Computed values

When substitutional carbon on the oxygen site (C_O) in lanthanum molybdenum oxide (La2MoO6) (I41/acd) (Wyckoff position 32g (0.17, 0.08, 0.84)) is calculated with r²SCAN with HSE06 band edges, the unpaired-spin count for q = +4 is 0.00, the unpaired-spin count for q = +3 is 1, the unpaired-spin count for q = +2 is 0.00, the unpaired-spin count for q = +1 is 1 and the unpaired-spin count for q = 0 is 0.00.
When substitutional chlorine on the oxygen site (Cl_O) in mullite-type Bi2Al4O9 (crystallographic site 2d, (x, y, z) = (0, 0.5, 0.5)) is calculated with r²SCAN with HSE06 band edges (remark: further charges may be stable), the unpaired-spin count for q = +1 is 0.00 and the unpaired-spin count for q = 0 is 1.
We ran r²SCAN with HSE06 band edges on F on O's site in MgCoBO4 (Pnma) (site 8d at 0.15 0.54 0.28) and found that its unpaired-spin count for q = +1 is 0.00 and its unpaired-spin count for q = 0 is 1.
When a vacancy on the arsenic sublattice (V_As) in HgGa4As4Se (R3m) (3a site at (0, 0, 0.05)) is calculated with r²SCAN+rVV10 with HSE06 band edges (remark: further charges may be stable), the unpaired-spin count for q = +1 is 0.00, the unpaired-spin count for q = 0 is 1 and the unpaired-spin count for q = -1 is 0.00.
We ran r²SCAN+rVV10 with HSE06 band edges on antisite arsenic on the oxygen sublattice (As_O) in Sr4SbAsO (I4mm) and found that its unpaired-spin count for q = +2 is 1, its unpaired-spin count for q = +1 is 0.00, its unpaired-spin count for q = 0 is 1 and its unpaired-spin count for q = -1 is 0.00.
When a vacancy on the tellurium sublattice (V_Te) in In2TeO6 (P321) (1a site at (0, 0, 0)) is calculated with r²SCAN with HSE06 band edges, the unpaired-spin count for q = +2 is 0.00, the unpaired-spin count for q = +1 is 1, the unpaired-spin count for q = 0 is 0.00, the unpaired-spin count for q = -2 is 0.00 and the unpaired-spin count for q = -3 is 1.
When C on P's site in MgSiP2 (Pna21) (site 4a at 0.05 0.61 0.36) is calculated with r²SCAN with HSE06 band edges (remark: further charges may be stable), the unpaired-spin count for q = 0 is 1 and the unpaired-spin count for q = -1 is 0.00.
We ran r²SCAN with HSE06 band edges on P on Ga's site in GaAl3P4 (P-43m) and found that its unpaired-spin count for q = +2 is 0.00, its unpaired-spin count for q = +1 is 1, its unpaired-spin count for q = 0 is 0.00 and its unpaired-spin count for q = -1 is 1.
When antisite copper on the indium sublattice (Cu_In) in ordered CuIn0.5Al0.5S2 (I-42m) is calculated with r²SCAN with HSE06 band edges, the unpaired-spin count for q = 0 is 2, the unpaired-spin count for q = -1 is 1 and the unpaired-spin count for q = -2 is 0.00.
When substitutional chlorine on the oxygen site (Cl_O) in C-type Y2O3 is calculated with r²SCAN with HSE06 band edges (remark: further charges may be stable), the unpaired-spin count for q = +1 is 0.00 and the unpaired-spin count for q = 0 is 1.
We ran r²SCAN with HSE06 band edges on interstitial hydrogen (H_i) in lithium niobium oxide (LiNb3O8) (Cmcm) (remark: further charges may be stable) and found that its unpaired-spin count for q = +1 is 0.00 and its unpaired-spin count for q = 0 is 1.
We ran r²SCAN with HSE06 band edges on Sc vacancy in ScAlN2 (Pmc21) and found that its unpaired-spin count for q = +3 is 0.00, its unpaired-spin count for q = +2 is 1, its unpaired-spin count for q = +1 is 0.00, its unpaired-spin count for q = -1 is 2, its unpaired-spin count for q = -2 is 1 and its unpaired-spin count for q = -3 is 0.00.